- α-cristobalite SiO2(101) with 4.9 × 10¹⁴ NH2 cm⁻², etch step (*O)3Si(NH2) + HF(g) + H2O(g) → (*O)2SiF(NH2) + *OH + H2O(g) (HF breaking the Si-O back bond, with H2O as the proton's relay), supercell cross-section 1.63 nm²: HSE06-D3(BJ)//r²SCAN+rVV10 (remark: not checked against measurements; the surface is metastable, as it has a lower form) pre-reaction coadsorption energy of the two molecules (negative values indicate binding) -1.28 eV, ΔE (separated reactants → separated products) 0.53 eV, ΔE_rxn (separated reactants → separated products, best site found) -0.42 eV, reaction energy ΔEr (free reactants to adsorbed products, desorption excluded) -0.09 eV
- β-Si3N4 (0001) slab with 6.0 surface NH2 and 6.0 surface NH per square nanometer, etch step (*N)2SiF2 + HF(g) + H2O(g) → (*N)SiF3 + *NH + H2O(g) (HF breaking the Si-N back bond, with H2O as the proton's relay; once the site has reacted with 1 HF; the site also has a dative bond to *NH2), 1.50 nm^2 surface supercell: RPBE//r²SCAN+rVV10 (remark: not checked against measurements; a proton is already shared or passed in the adsorbed state) ΔEco-ads of the two molecules prior to reaction (negative means binding) -0.55 eV